Simulation summary

At the r2SCAN+rVV10, averaged at 300 K level, orthorhombic InSr3P3 in Pnma shows an average hole effective mass of 0.63 m_0.
At the r2SCAN, averaged at 300 K, over all directions level, TcP3 in Pnma shows an average hole effective mass of 1.02 m_0.
At the r2SCAN+rVV10, without spin-orbit coupling, averaged at 300 K, over all directions level, tetragonal InCd2AgSe4 in I-42m shows an average hole effective mass of 0.68 m_0.
According to r2SCAN, without spin-orbit coupling, averaged at 300 K, over all directions, Mg2Te3O8 in C2/c has an average hole effective mass of 1.73 m_0.
At the r2SCAN+rVV10, averaged at 300 K level, zinc blende GaAs shows an average hole effective mass of 0.35 m_0. As measured, GaAs (F-43m) has a hole mass of 0.5 m_e (zinc blende).
According to r2SCAN+rVV10, averaged at 300 K, Li2CdGeO4 in Pmn21 has an average hole effective mass of 2.59 m_0.
According to r2SCAN+rVV10, averaged at 300 K, over all directions, orpiment (As2S3) in P21/c has an average hole effective mass of 1.15 m_0.
According to r2SCAN, averaged at 300 K, over all directions, trigonal MgAs2O6 in P-31m has an average hole effective mass of 3.76 m_0.
According to r2SCAN, averaged at 300 K, over all directions, thortveitite-type Sc2Ge2O7 in C2/m has an average hole effective mass of 6.55 m_0.
According to r2SCAN, averaged at 300 K, over all directions, trigonal HgAs2O6 in P-31m has an average hole effective mass of 1.05 m_0.
According to r2SCAN+rVV10, averaged at 300 K, zinc blende CdS has an average hole effective mass of 0.86 m_0. As measured, CdS (wurtzite, P63mc) has a hole mass of 0.8 m_e.
According to r2SCAN, averaged at 300 K, over all directions, trigonal Bi2SrO6 in P-31m has an average hole effective mass of 5.31 m_0.
At the a calculation of effective masses (r2SCAN on HSE06's structure, without spin-orbit coupling) level, WAs14O24 in P1 (remark: or more) shows an average hole effective mass of 50.00 m_0, a minimum eigenvalue of the hole effective-mass tensor of 50.00 m_0 and a hole effective mass in the heaviest direction of 50 m_0.
At the r2SCAN+rVV10, averaged at 300 K level, monoclinic CdGeO3 in C2/c shows an average hole effective mass of 2.88 m_0.
At the r2SCAN+rVV10, averaged at 300 K level, orthorhombic Sn3Ti2O10 in Cmm2 shows an average hole effective mass of 2.33 m_0.
According to r2SCAN+rVV10, averaged at 300 K, tetragonal HfGeO4 in I41/a has an average hole effective mass of 3.32 m_0.